compound  symmetry  case  functional  result  experiment
CdInAsTe  R3m  -  DFT-r2SCAN  bulk elastic modulus 48 GPa  -
kotulskite (PdTe)  P63/mmc  +2.25% shear strain between [1-100] and [0001]  DFT-HSE06  calculated band gap Eg 0.0 eV  unstrained PdTe (NiAs type, P63/mmc): band gap = 0 eV (a metal, no gap)
RhCo2Ir2Al5  P4/mmm  -  MACE-MPA-0 (machine-learned potential)  VRH shear modulus G 113.9 GPa; E_VRH 291.6 GPa; C11 358.1 GPa; C12 148.8 GPa; C13 158.7 GPa; C33 335.6 GPa  -
Mg2IrO4  P2/m  -  SevenNet-0 (machine-learned potential)  bulk elastic modulus 122 GPa  -